Simulation summary

compound & case & functional & remark & result \\
\hline
low-cristobalite SiO$_2$ (101) facet terminated by single silanols at 4.9/nm² & O atom (in C3MnO3; bonded to C; one of 3 alike) of the adsorbed product of the step O-H* + Mn(MeCp)(CO)3 → O-Mn(CO)3* + MeCpH, coverage = 0.61/nm2 & r2SCAN ΔSCF on r2SCAN+rVV10 geometries & its lab check passed, but had no case like this; the product may have lower forms & binding energy E$_b$ of the oxygen 1s level with respect to the vacuum level of the surface without adsorbates (calibrated to one measured line) 539.02 eV; O 1s chemical shift referenced to the substrate's own O 1s line 1.05 eV; O 1s CLS in the initial-state approximation, relative to the substrate peak 1.55 eV; final-state contribution to the O 1s core-level shift relative to the substrate peak -0.50 eV \\
hydroxyl-covered monoclinic HfO$_2$($\bar{1}$11) with OH densities of 2.3 nm⁻² (terminal) and 2.3 nm⁻² (bridging) & surface O atom (bonded to 2 Hf, and to Al of the adsorbate; 0.7 Å below the adsorbate-free surface's top heavy atom) beside the adsorbed product of the step O-H* + O-AlMe(OiPr)* → (O)2Al(OiPr)* + CH4 (earlier: AlMe2(OiPr) monomer binds at O-H and loses Me as CH4), coverage = 0.76/nm2 & HSE06 ΔSCF on r2SCAN+rVV10 geometries & its lab check passed, but had no case like this; the product may have lower forms & binding energy E$_b$ of the oxygen 1s level with respect to the vacuum level of the surface without adsorbates (calibrated to one measured line) 535.10 eV; O 1s chemical shift referenced to the substrate's own O 1s line -0.10 eV \\